Computed values

m-Hf$_{0.5}$Zr$_{0.5}$O$_2$ (001) slab in vacuum (P21/c, 6 cation layers), Hf and Zr in alternate planes, 2×1 cell, bare, doped with 1 Y for Hf and 1 interstitial H per 53 Å² cell, dopants in the outermost cation layer at the face with the lower vacuum level before doping | PBEsol on r²SCAN+rVV10 geometries (remark: not checked against measurements) | ΔE$_{sol}$ for host + bixbyite Y$_2$O$_3$ + H$_2$O → doped host + monoclinic HfO$_2$: -1.625 eV per Y | change with doping in E$_{vac}$(high) − E$_{vac}$(low), with high and low denoting the faces as ranked before doping: 0.75 eV
m-HfO$_2$ (001) slab in vacuum (P21/c, 6 cation layers), bare 2×1 supercell of 53 Å² with 1 Y substituting for Hf and 1 interstitial H, dopants at mid-film | LDA on r²SCAN+rVV10 geometries (remark: not checked against measurements) | ΔE$_{sol}$ for host + bixbyite Y$_2$O$_3$ + H$_2$O → doped host + monoclinic HfO$_2$: -0.107 eV per Y | absolute change in vacuum-level offset upon doping: 0.24 eV
7-cation-layer free-standing (0001) slab of hexagonal wurtzite GaN (P63mc), 2×2 supercell, 3 × (OH⁻ on the +P face, H⁺ on the −P face), 1 Y_Ga per 35 Å² cell in the middle layers | r²SCAN on r²SCAN+rVV10 geometries (remark: not checked against measurements) | solution energy (taking up rock-salt YN and giving off wurtzite GaN): 2.044 eV per Y
a free-standing (101) film of 6 cation layers cut from anatase (I41/amd) TiO2, 2×1 cell, bare, doped with 2 Y for Ti and 1 O vacancy per 39 Å² cell, dopants in the middle layers | PBEsol on r²SCAN+rVV10 geometries (remark: not checked against measurements) | solution energy (taking up bixbyite Y2O3 and giving off rutile TiO2): 1.015 eV per Y | absolute change in vacuum-level offset upon doping: 0.16 eV
a free-standing (111) film of 6 cation layers cut from monoclinic (P21/c) ZrO2, bare, doped with 2 Y for Zr and 1 O vacancy per 49 Å² cell, dopants in the second cation layer | one-shot HSE06 on r²SCAN+rVV10 orbitals and geometries (remark: not checked against measurements) | dopant solution energy (bixbyite Y$_2$O$_3$ consumed, monoclinic ZrO$_2$ formed): 0.065 eV per Y